First-principles data

hybrid DFT (HSE06) run on AsGaIn6P2Sb4 (Cm, No. 8) (remark: doubtful: it includes the strain energy of another functional's geometry) finished: mixing enthalpy with respect to Cm In6GaAs3Sb4 and Cm In6GaP3Sb4 = -2.290 meV atom⁻¹
PBEsol+DMFT run on tau-AlMn, Zn_Mn, 1 in 16 finished: largest persistent d-electron local moment in the paramagnet = 2.680 μB, largest instantaneous d-electron local moment = 3.042 μB
DFT (r2SCAN) run on Fe3Mn3Ni4 (P4/mmm, No. 123) finished: net spin moment = 2.0 μ_B/atom
hybrid DFT (HSE06) run on S2TeTl2 (110) (Cmc21, No. 36), 17.8 Å film finished: computed band-gap energy = 1.4 eV
BEEF-vdW run on Cu2Mg4Y3, thin film exposing the (001) face, about 8 Å thick (on the ordered crystal's own axes), with La for the outermost Y finished: work function = 3.0 eV
hybrid DFT (HSE06) run on HfNb2IrO8 (Cmmm), (010) surface, 10.2 Å film (remark: doubtful: it includes the strain energy of another functional's geometry) finished: surface formation energy = 0.7 J/m2
rev-vdW-DF2 run on ZrI2Cl (Amm2) finished: V/N = 35 Å³/atom
DFT (r2SCAN) run on CaNi4Ge6 (I-42m), (100) surface, 9.4 Å film finished: surface formation energy = 1.2 J/m2
TM run on AgF6Te (001) (Fm-3m, No. 225), 8.6 Å film finished: electronic density of states near the Fermi level (within about 0.2 eV) = 0.292 states/eV per atom
DFT (r2SCAN) run on AuCu2Zn (I4/mmm), Pd substituting for Au, 1 in 8 finished: energy of substitution = -0.4 eV
DFT (r2SCAN) run on Ni2RhV (P4/mmm, No. 123) finished: C33 = 365.6 GPa, C44 = 161.4 GPa, Voigt-Reuss-Hill Poisson ratio ν_VRH = 0.288, isotropic aggregate VP = 6.588 km s⁻¹, vt (polycrystal) = 3.594 km s⁻¹, elastic Debye temperature θD = 524.5 K
DFT (r2SCAN) run on Al5N6Sc (10-10) (P31m, No. 157), 9.6 Å film finished: VBM depth below vacuum = 6.1 eV
r²SCAN+SOC run on CHfNbSn (P63mc, No. 186) (remark: doubtful: it includes the strain energy of another functional's geometry) finished: ΔEf = -0.7 eV atom⁻¹
hybrid DFT (HSE06) run on CoMnRuSn (F-43m, No. 216) finished: electronic density of states near the Fermi level (within about 0.2 eV) = 0.422 states/eV per atom, spin polarisation in the vicinity of the Fermi level = -24.24 %, highest spin magnetic moment among all atomic sites = 3.932 μB
r²SCAN+D3(BJ) run on Sb2Se2Te (R-3m, No. 166), P_Se, 1 in 14 finished: computed largest energy gap near the Fermi level = 0.481 eV, computed highest occupied to lowest unoccupied eigenvalue gap = 0.000 eV
PET-OMAD-S (machine-learned potential) run on Ca2Ga3Ru (P63/mmc, No. 194) finished: C44 = 49.98 GPa, Voigt-Reuss-Hill Poisson ratio ν_VRH = 0.258, isotropic aggregate VP = 4.593 km s⁻¹, vt (polycrystal) = 2.622 km s⁻¹, elastic Debye temperature θD = 326.9 K